Calculated properties

Measurements on PbTiO3 (P4mm) find a thermal conductivity of 2 W/(m K) (single crystal). HSE06 gives tetragonal PbTiO3 (P4mm) (temperature: 300) a maximum directional lattice thermal conductivity κ_lat at T = 300 K (BTE with HSE06 force constants) of 6.12 W/m-K, a directionally averaged lattice thermal conductivity κL of the isotopically pure crystal at 300 K from the HSE06 phonon BTE of 5.21 W/m-K, a 4ph share of the total scattering rate of heat-carrying phonons at 300 K (HSE06 phonon BTE) of 16.8 %, a Λ50 at 300 K (phonon BTE, HSE06) of 23.9 nm, an aa component of the lattice thermal conductivity tensor at 300 K (phonon Boltzmann equation, DFT-HSE06) of 6.12 W/m-K and a bb component of the lattice thermal conductivity tensor at 300 K (BTE with HSE06 force constants) of 6.12 W/m-K. HSE06 gives TaAsO5 (P-1) (temperature: 300) a maximum directional lattice thermal conductivity κ_lat at T = 300 K (BTE with HSE06 force constants) of 17.06 W/m-K, a directionally averaged lattice thermal conductivity κL of the isotopically pure crystal at 300 K from the HSE06 phonon BTE of 13.84 W/m-K, a 4ph share of the total scattering rate of heat-carrying phonons at 300 K (HSE06 phonon BTE) of 3.0 %, a Λ50 at 300 K (phonon BTE, HSE06) of 82.5 nm, an aa component of the lattice thermal conductivity tensor at 300 K (phonon Boltzmann equation, DFT-HSE06) of 12.47 W/m-K and a bb component of the lattice thermal conductivity tensor at 300 K (BTE with HSE06 force constants) of 12.29 W/m-K. HSE06 predicts that VLi2O2F (P-3m1) (temperature: 300) (remark: without scattering by spins) has a maximum directional lattice thermal conductivity κ_lat at T = 300 K (BTE with HSE06 force constants) of 8.13 W/m-K, a directionally averaged lattice thermal conductivity κL of the isotopically pure crystal at 300 K from the HSE06 phonon BTE of 6.34 W/m-K, an aa component of the lattice thermal conductivity tensor at 300 K (phonon Boltzmann equation, DFT-HSE06) of 7.77 W/m-K, a bb component of the lattice thermal conductivity tensor at 300 K (BTE with HSE06 force constants) of 8.13 W/m-K and a component of the lattice thermal conductivity tensor along c at 300 K (DFT-HSE06, BTE) of 3.07 W/m-K. HSE06 predicts that TaSc3S7 (R-3) (temperature: 300) has a maximum directional lattice thermal conductivity κ_lat at T = 300 K (BTE with HSE06 force constants) of 2.26 W/m-K, a directionally averaged lattice thermal conductivity κL of the isotopically pure crystal at 300 K from the HSE06 phonon BTE of 2.08 W/m-K, a 4ph share of the total scattering rate of heat-carrying phonons at 300 K (HSE06 phonon BTE) of 7.0 %, a Λ50 at 300 K (phonon BTE, HSE06) of 55.3 nm, an aa component of the lattice thermal conductivity tensor at 300 K (phonon Boltzmann equation, DFT-HSE06) of 2.26 W/m-K and a bb component of the lattice thermal conductivity tensor at 300 K (BTE with HSE06 force constants) of 2.26 W/m-K. HSE06 predicts that AlCoZnO4 (P4_122) (temperature: 300) has a maximum directional lattice thermal conductivity κ_lat at T = 300 K (BTE with HSE06 force constants) of 39.63 W/m-K, a directionally averaged lattice thermal conductivity κL of the isotopically pure crystal at 300 K from the HSE06 phonon BTE of 39.12 W/m-K, a 4ph share of the total scattering rate of heat-carrying phonons at 300 K (HSE06 phonon BTE) of 2.3 %, a Λ50 at 300 K (phonon BTE, HSE06) of 194.1 nm, an aa component of the lattice thermal conductivity tensor at 300 K (phonon Boltzmann equation, DFT-HSE06) of 36.92 W/m-K and a bb component of the lattice thermal conductivity tensor at 300 K (BTE with HSE06 force constants) of 36.92 W/m-K. HSE06 predicts that CoAlB2O6 (R-3) (temperature: 300) has a maximum directional lattice thermal conductivity κ_lat at T = 300 K (BTE with HSE06 force constants) of 49.51 W/m-K, a directionally averaged lattice thermal conductivity κL of the isotopically pure crystal at 300 K from the HSE06 phonon BTE of 46.70 W/m-K, a 4ph share of the total scattering rate of heat-carrying phonons at 300 K (HSE06 phonon BTE) of 2.0 %, a Λ50 at 300 K (phonon BTE, HSE06) of 61.8 nm, an aa component of the lattice thermal conductivity tensor at 300 K (phonon Boltzmann equation, DFT-HSE06) of 49.51 W/m-K and a bb component of the lattice thermal conductivity tensor at 300 K (BTE with HSE06 force constants) of 49.51 W/m-K. HSE06 predicts that Bi3CaGe3As5O24 (P3) (temperature: 300) has a maximum directional lattice thermal conductivity κ_lat at T = 300 K (BTE with HSE06 force constants) of 7.45 W/m-K, a directionally averaged lattice thermal conductivity κL of the isotopically pure crystal at 300 K from the HSE06 phonon BTE of 5.99 W/m-K, a 4ph share of the total scattering rate of heat-carrying phonons at 300 K (HSE06 phonon BTE) of 4.8 %, a Λ50 at 300 K (phonon BTE, HSE06) of 21.5 nm, an aa component of the lattice thermal conductivity tensor at 300 K (phonon Boltzmann equation, DFT-HSE06) of 7.45 W/m-K and a bb component of the lattice thermal conductivity tensor at 300 K (BTE with HSE06 force constants) of 7.45 W/m-K. HSE06 predicts that Ni4MnO5 (R-3m) (temperature: 300, grain: 20) (remark: without scattering by spins) has a maximum directional lattice thermal conductivity κ_lat at T = 300 K (BTE with HSE06 force constants) of 20.99 W/m-K, a directionally averaged lattice thermal conductivity κL of the isotopically pure crystal at 300 K from the HSE06 phonon BTE of 20.93 W/m-K, an aa component of the lattice thermal conductivity tensor at 300 K (phonon Boltzmann equation, DFT-HSE06) of 20.29 W/m-K, a bb component of the lattice thermal conductivity tensor at 300 K (BTE with HSE06 force constants) of 20.29 W/m-K and a component of the lattice thermal conductivity tensor along c at 300 K (DFT-HSE06, BTE) of 20.99 W/m-K. HSE06 gives monoclinic NiNaO2 (temperature: 300) (remark: without scattering by spins) a maximum directional lattice thermal conductivity κ_lat at T = 300 K (BTE with HSE06 force constants) of 32.80 W/m-K, a directionally averaged lattice thermal conductivity κL of the isotopically pure crystal at 300 K from the HSE06 phonon BTE of 17.80 W/m-K, an aa component of the lattice thermal conductivity tensor at 300 K (phonon Boltzmann equation, DFT-HSE06) of 11.87 W/m-K, a bb component of the lattice thermal conductivity tensor at 300 K (BTE with HSE06 force constants) of 32.80 W/m-K and a component of the lattice thermal conductivity tensor along c at 300 K (DFT-HSE06, BTE) of 7.84 W/m-K. HSE06 predicts that tetragonal perovskite TaRbO3 (P4mm) (temperature: 300) has a maximum directional lattice thermal conductivity κ_lat at T = 300 K (BTE with HSE06 force constants) of 10.80 W/m-K, a directionally averaged lattice thermal conductivity κL of the isotopically pure crystal at 300 K from the HSE06 phonon BTE of 8.72 W/m-K, a 4ph share of the total scattering rate of heat-carrying phonons at 300 K (HSE06 phonon BTE) of 15.2 %, a Λ50 at 300 K (phonon BTE, HSE06) of 8.6 nm, an aa component of the lattice thermal conductivity tensor at 300 K (phonon Boltzmann equation, DFT-HSE06) of 10.80 W/m-K and a bb component of the lattice thermal conductivity tensor at 300 K (BTE with HSE06 force constants) of 10.80 W/m-K. HSE06 predicts that InScO3 (R-3) has a maximum directional lattice thermal conductivity κ_lat at T = 300 K (BTE with HSE06 force constants) of 11.08 W/m-K. HSE06 predicts that MgZrSb2O8 (Immm) (temperature: 300, grain: 20) has a maximum directional lattice thermal conductivity κ_lat at T = 300 K (BTE with HSE06 force constants) of 26.62 W/m-K, a directionally averaged lattice thermal conductivity κL of the isotopically pure crystal at 300 K from the HSE06 phonon BTE of 22.00 W/m-K, a 4ph share of the total scattering rate of heat-carrying phonons at 300 K (HSE06 phonon BTE) of 4.0 %, a Λ50 at 300 K (phonon BTE, HSE06) of 73.2 nm, an aa component of the lattice thermal conductivity tensor at 300 K (phonon Boltzmann equation, DFT-HSE06) of 14.93 W/m-K and a bb component of the lattice thermal conductivity tensor at 300 K (BTE with HSE06 force constants) of 23.54 W/m-K. HSE06 predicts that Ti4O5N2 (P-1) (temperature: 300) has a maximum directional lattice thermal conductivity κ_lat at T = 300 K (BTE with HSE06 force constants) of 3.76 W/m-K, a directionally averaged lattice thermal conductivity κL of the isotopically pure crystal at 300 K from the HSE06 phonon BTE of 3.29 W/m-K, a 4ph share of the total scattering rate of heat-carrying phonons at 300 K (HSE06 phonon BTE) of 11.8 %, a Λ50 at 300 K (phonon BTE, HSE06) of 24.2 nm, an aa component of the lattice thermal conductivity tensor at 300 K (phonon Boltzmann equation, DFT-HSE06) of 3.31 W/m-K and a bb component of the lattice thermal conductivity tensor at 300 K (BTE with HSE06 force constants) of 3.16 W/m-K. HSE06 gives V2CdMg2O8 (P2_1/c) (temperature: 300) a maximum directional lattice thermal conductivity κ_lat at T = 300 K (BTE with HSE06 force constants) of 2.28 W/m-K, a directionally averaged lattice thermal conductivity κL of the isotopically pure crystal at 300 K from the HSE06 phonon BTE of 1.81 W/m-K, a 4ph share of the total scattering rate of heat-carrying phonons at 300 K (HSE06 phonon BTE) of 14.8 %, a Λ50 at 300 K (phonon BTE, HSE06) of 14.1 nm, an aa component of the lattice thermal conductivity tensor at 300 K (phonon Boltzmann equation, DFT-HSE06) of 1.58 W/m-K and a bb component of the lattice thermal conductivity tensor at 300 K (BTE with HSE06 force constants) of 1.55 W/m-K. HSE06 gives BiCs2Sb (P2_1/c) a maximum directional lattice thermal conductivity κ_lat at T = 300 K (BTE with HSE06 force constants) of 0.40 W/m-K. HSE06 predicts that Sn2CuCoZr2 (P-4m2) (temperature: 300) has a maximum directional lattice thermal conductivity κ_lat at T = 300 K (BTE with HSE06 force constants) of 13.34 W/m-K, a directionally averaged lattice thermal conductivity κL of the isotopically pure crystal at 300 K from the HSE06 phonon BTE of 13.03 W/m-K, a 4ph share of the total scattering rate of heat-carrying phonons at 300 K (HSE06 phonon BTE) of 3.4 %, a Λ50 at 300 K (phonon BTE, HSE06) of 41.9 nm, an aa component of the lattice thermal conductivity tensor at 300 K (phonon Boltzmann equation, DFT-HSE06) of 13.34 W/m-K and a bb component of the lattice thermal conductivity tensor at 300 K (BTE with HSE06 force constants) of 13.34 W/m-K. HSE06 predicts that Tl6MgCs6Ge6 (R-3) (temperature: 300) has a maximum directional lattice thermal conductivity κ_lat at T = 300 K (BTE with HSE06 force constants) of 0.23 W/m-K, a directionally averaged lattice thermal conductivity κL of the isotopically pure crystal at 300 K from the HSE06 phonon BTE of 0.23 W/m-K, a 4ph share of the total scattering rate of heat-carrying phonons at 300 K (HSE06 phonon BTE) of 12.4 %, a Λ50 at 300 K (phonon BTE, HSE06) of 18.2 nm, an aa component of the lattice thermal conductivity tensor at 300 K (phonon Boltzmann equation, DFT-HSE06) of 0.23 W/m-K and a bb component of the lattice thermal conductivity tensor at 300 K (BTE with HSE06 force constants) of 0.23 W/m-K. HSE06 predicts that AuFeO2 (R-3m) (temperature: 300) (remark: without scattering by spins, k-mesh untested) has a maximum directional lattice thermal conductivity κ_lat at T = 300 K (BTE with HSE06 force constants) of 30.30 W/m-K, a directionally averaged lattice thermal conductivity κL of the isotopically pure crystal at 300 K from the HSE06 phonon BTE of 19.99 W/m-K, an aa component of the lattice thermal conductivity tensor at 300 K (phonon Boltzmann equation, DFT-HSE06) of 14.79 W/m-K, a bb component of the lattice thermal conductivity tensor at 300 K (BTE with HSE06 force constants) of 14.79 W/m-K and a component of the lattice thermal conductivity tensor along c at 300 K (DFT-HSE06, BTE) of 30.30 W/m-K. HSE06 predicts that CuPbTlGeO4 (P2_1/c) (temperature: 300) has a maximum directional lattice thermal conductivity κ_lat at T = 300 K (BTE with HSE06 force constants) of 0.59 W/m-K, a directionally averaged lattice thermal conductivity κL of the isotopically pure crystal at 300 K from the HSE06 phonon BTE of 0.42 W/m-K, a 4ph share of the total scattering rate of heat-carrying phonons at 300 K (HSE06 phonon BTE) of 32.0 %, a Λ50 at 300 K (phonon BTE, HSE06) of 3.2 nm, an aa component of the lattice thermal conductivity tensor at 300 K (phonon Boltzmann equation, DFT-HSE06) of 0.48 W/m-K and a bb component of the lattice thermal conductivity tensor at 300 K (BTE with HSE06 force constants) of 0.41 W/m-K. HSE06 gives Zn4SeS3 (R3m) a maximum directional lattice thermal conductivity κ_lat at T = 300 K (BTE with HSE06 force constants) of 19.02 W/m-K. HSE06 predicts that PbThMo10Re2Se6S10 (P-1) (temperature: 300) has a maximum directional lattice thermal conductivity κ_lat at T = 300 K (BTE with HSE06 force constants) of 0.93 W/m-K, a directionally averaged lattice thermal conductivity κL of the isotopically pure crystal at 300 K from the HSE06 phonon BTE of 0.74 W/m-K, a 4ph share of the total scattering rate of heat-carrying phonons at 300 K (HSE06 phonon BTE) of 7.0 %, a Λ50 at 300 K (phonon BTE, HSE06) of 5.6 nm, an aa component of the lattice thermal conductivity tensor at 300 K (phonon Boltzmann equation, DFT-HSE06) of 0.80 W/m-K and a bb component of the lattice thermal conductivity tensor at 300 K (BTE with HSE06 force constants) of 0.74 W/m-K. HSE06 predicts that half-Heusler NiScSb (F-43m) has a maximum directional lattice thermal conductivity κ_lat at T = 300 K (BTE with HSE06 force constants) of 14.43 W/m-K. HSE06 gives SnGa2ZnN4 (I-4) (temperature: 300) a maximum directional lattice thermal conductivity κ_lat at T = 300 K (BTE with HSE06 force constants) of 65.39 W/m-K, a directionally averaged lattice thermal conductivity κL of the isotopically pure crystal at 300 K from the HSE06 phonon BTE of 72.65 W/m-K, a 4ph share of the total scattering rate of heat-carrying phonons at 300 K (HSE06 phonon BTE) of 3.1 %, a Λ50 at 300 K (phonon BTE, HSE06) of 310.4 nm, an aa component of the lattice thermal conductivity tensor at 300 K (phonon Boltzmann equation, DFT-HSE06) of 64.15 W/m-K and a bb component of the lattice thermal conductivity tensor at 300 K (BTE with HSE06 force constants) of 64.15 W/m-K. HSE06 gives Au3Ge2Si3P6 (I-43m) (temperature: 300) a maximum directional lattice thermal conductivity κ_lat at T = 300 K (BTE with HSE06 force constants) of 0.49 W/m-K, a directionally averaged lattice thermal conductivity κL of the isotopically pure crystal at 300 K from the HSE06 phonon BTE of 0.51 W/m-K, a 4ph share of the total scattering rate of heat-carrying phonons at 300 K (HSE06 phonon BTE) of 20.6 %, a Λ50 at 300 K (phonon BTE, HSE06) of 1.5 nm, an aa component of the lattice thermal conductivity tensor at 300 K (phonon Boltzmann equation, DFT-HSE06) of 0.49 W/m-K and a bb component of the lattice thermal conductivity tensor at 300 K (BTE with HSE06 force constants) of 0.49 W/m-K. HSE06 predicts that LaCuO3 (Pnma) (temperature: 300) has a maximum directional lattice thermal conductivity κ_lat at T = 300 K (BTE with HSE06 force constants) of 12.93 W/m-K, a directionally averaged lattice thermal conductivity κL of the isotopically pure crystal at 300 K from the HSE06 phonon BTE of 8.55 W/m-K, a 4ph share of the total scattering rate of heat-carrying phonons at 300 K (HSE06 phonon BTE) of 3.0 %, a Λ50 at 300 K (phonon BTE, HSE06) of 39.2 nm, an aa component of the lattice thermal conductivity tensor at 300 K (phonon Boltzmann equation, DFT-HSE06) of 5.21 W/m-K and a bb component of the lattice thermal conductivity tensor at 300 K (BTE with HSE06 force constants) of 12.93 W/m-K. HSE06 predicts that BeTa2SiO8 (I-4m2) (temperature: 300) has a maximum directional lattice thermal conductivity κ_lat at T = 300 K (BTE with HSE06 force constants) of 15.58 W/m-K, a directionally averaged lattice thermal conductivity κL of the isotopically pure crystal at 300 K from the HSE06 phonon BTE of 14.97 W/m-K, a 4ph share of the total scattering rate of heat-carrying phonons at 300 K (HSE06 phonon BTE) of 4.0 %, a Λ50 at 300 K (phonon BTE, HSE06) of 61.1 nm, an aa component of the lattice thermal conductivity tensor at 300 K (phonon Boltzmann equation, DFT-HSE06) of 15.58 W/m-K and a bb component of the lattice thermal conductivity tensor at 300 K (BTE with HSE06 force constants) of 15.58 W/m-K. HSE06 gives PtCo6TiHf6CaSb7As (R3m) a maximum directional lattice thermal conductivity κ_lat at T = 300 K (BTE with HSE06 force constants) of 8.75 W/m-K. HSE06 gives La6(B3O9)(BO3)3 (Pm) (temperature: 300) a maximum directional lattice thermal conductivity κ_lat at T = 300 K (BTE with HSE06 force constants) of 1.73 W/m-K, a directionally averaged lattice thermal conductivity κL of the isotopically pure crystal at 300 K from the HSE06 phonon BTE of 1.57 W/m-K, a 4ph share of the total scattering rate of heat-carrying phonons at 300 K (HSE06 phonon BTE) of 19.0 %, a Λ50 at 300 K (phonon BTE, HSE06) of 20.1 nm, an aa component of the lattice thermal conductivity tensor at 300 K (phonon Boltzmann equation, DFT-HSE06) of 1.42 W/m-K and a bb component of the lattice thermal conductivity tensor at 300 K (BTE with HSE06 force constants) of 1.73 W/m-K. HSE06 predicts that ZnCdS2 (P-4m2) has a maximum directional lattice thermal conductivity κ_lat at T = 300 K (BTE with HSE06 force constants) of 16.03 W/m-K and a ΔκL/κL from natural to isotopically pure composition (HSE06, 300 K) of 6.4 %. HSE06 predicts that PtLiAsO5 (P-1) (temperature: 300) has a maximum directional lattice thermal conductivity κ_lat at T = 300 K (BTE with HSE06 force constants) of 50.42 W/m-K, a directionally averaged lattice thermal conductivity κL of the isotopically pure crystal at 300 K from the HSE06 phonon BTE of 27.65 W/m-K, a 4ph share of the total scattering rate of heat-carrying phonons at 300 K (HSE06 phonon BTE) of 4.0 %, a Λ50 at 300 K (phonon BTE, HSE06) of 92.3 nm, an aa component of the lattice thermal conductivity tensor at 300 K (phonon Boltzmann equation, DFT-HSE06) of 50.36 W/m-K and a bb component of the lattice thermal conductivity tensor at 300 K (BTE with HSE06 force constants) of 31.88 W/m-K. HSE06 predicts that GaInNi2Ta2 (P-4m2) (temperature: 300) has a maximum directional lattice thermal conductivity κ_lat at T = 300 K (BTE with HSE06 force constants) of 14.04 W/m-K, a directionally averaged lattice thermal conductivity κL of the isotopically pure crystal at 300 K from the HSE06 phonon BTE of 13.51 W/m-K, a 4ph share of the total scattering rate of heat-carrying phonons at 300 K (HSE06 phonon BTE) of 2.4 %, a Λ50 at 300 K (phonon BTE, HSE06) of 69.0 nm, an aa component of the lattice thermal conductivity tensor at 300 K (phonon Boltzmann equation, DFT-HSE06) of 14.04 W/m-K and a bb component of the lattice thermal conductivity tensor at 300 K (BTE with HSE06 force constants) of 14.04 W/m-K. HSE06 predicts that Be2PN3 (Pnma) has a maximum directional lattice thermal conductivity κ_lat at T = 300 K (BTE with HSE06 force constants) of 109.75 W/m-K.